## MoSi2-type Hf2Cu, (001) facet
r2SCAN+rVV10 results
γ_surf: 2.14 J m-2

## TaNBr2 in Imm2, (010) surface
r2SCAN+rVV10 results
γ_surf: 0.14 J m-2

## cotunnite-type TaON, (010) facet
DFT-r2SCAN results
γ_surf: 0.81 J m-2

## 2H-CdI2 in P-3m1, (10-13) surface
r2SCAN+D4 results
γ_surf: 0.17 J m-2

## Cu3Au-type VIr3, (111) facet
DFT-PBE results
γ_surf: 2.52 J m-2

## CuGaAl in R-3m, No. 166, (0001) facet
DFT-r2SCAN results
γ_surf: 0.99 J m-2

## Ta2Os in I4/mmm, (110) surface
DFT-r2SCAN results
γ_surf: 2.78 J m-2

## delafossite AgCoO2 in R-3m, (01-18) surface, no spin
DFT-r2SCAN results
γ_surf: 1.59 J m-2

## C15 ZrMo2, (100) facet
DFT-PBE results
γ_surf: 2.73 J m-2

## ThIr5 in P6/mmm, (10-10) surface
r2SCAN+rVV10 results
γ_surf: 2.39 J m-2

## Li2Sr3Rh7 in R-3m, No. 166, (0001) facet
DFT-r2SCAN results
γ_surf: 0.99 J m-2

## TbIrSi3 in I4mm, No. 107, (112) facet
DFT-r2SCAN results
γ_surf: 1.41 J m-2

## PrAuSi in P63/mmc, No. 194, (10-12) facet
DFT-r2SCAN results
γ_surf: 1.10 J m-2

## Ag11Sb in C2/m, No. 12, (001) facet
DFT-r2SCAN results
γ_surf: 0.26 J m-2

## LiAc4AsTe4 in R-3m, No. 166, (0001) facet
DFT-r2SCAN results
γ_surf: 0.18 J m-2

## Ca2NiCu in Fm-3m, No. 225, (110) facet, nonmagnetic calculation
DFT-r2SCAN results
γ_surf: 0.68 J m-2

## In3SnCl5 in Pc, (111) surface
r2SCAN+rVV10 results
γ_surf: 0.18 J m-2

## RhB in P63/mmc, (10-13) surface
DFT-r2SCAN results
γ_surf: 2.25 J m-2

## tetragonal BaNi2As2 in I4/mmm, No. 139, (103) facet, nonmagnetic calculation
DFT-r2SCAN results
γ_surf: 0.59 J m-2

## ThSiSe in I4/mmm, No. 139, (001) facet
r2SCAN+rVV10 results
γ_surf: 0.54 J m-2

## BP in P3m1, No. 156, (0001) facet
DFT-r2SCAN results
remark: may be polar
γ_surf: 2.80 J m-2

## Th3Si2 in P4/mbm, (110) surface
DFT-PBE results
γ_surf: 1.49 J m-2

## L10 TiGa, (110) facet
r2SCAN+rVV10 results
γ_surf: 1.81 J m-2

## Ba2CaB6O12 in R-3, No. 148, (0001) facet
r2SCAN+rVV10 results
γ_surf: 0.62 J m-2

## AcAlSi in Imma, No. 74, (101) facet
DFT-r2SCAN results
γ_surf: 0.96 J m-2

## Li2SrO2 in P-3m1, No. 164, (01-12) facet
DFT-r2SCAN results
γ_surf: 0.64 J m-2

## Sr2Ir2Al in C2/c, No. 15, (20-1) facet
DFT-PBE results
γ_surf: 0.92 J m-2

## TlZrTe2 in R3m, (01-15) surface
r2SCAN+rVV10 results
γ_surf: 0.45 J m-2

## NaHf4SiSb2 in I4/mcm, No. 140, (110) facet
DFT-r2SCAN results
γ_surf: 0.64 J m-2

## Li2BaI4 in I422, No. 97, (112) facet
r2SCAN+rVV10 results
γ_surf: 0.26 J m-2

## CrB-type YbSi, (131) facet
r2SCAN+rVV10 results
γ_surf: 1.32 J m-2

## MgAu2 in I4/mmm, No. 139, (110) facet
DFT-r2SCAN results
γ_surf: 0.78 J m-2